Simulation summary

At the r²SCAN+rVV10 level, tricarbonyl(1,3-cyclohexadiene)ruthenium adsorbed on a full inhibitor layer of (dimethylamino)trimethylsilane (bound by SiMe3(NMe2) → SiC5H14N* + ½ H2; 1.9 per nm²), less one molecule per cell, on pristine Ru(0001) (surface cell area 1.57 nm²) (remark: the inhibitors move aside, over an unknown barrier) shows a shortest distance from the molecule's C to the surface's Ru of 1.92 Å, a precursor Ru height above the top non-hydrogen atom of the undisturbed layer of -2.2 Å and a Bader charge of the adsorbate of -1.50 e.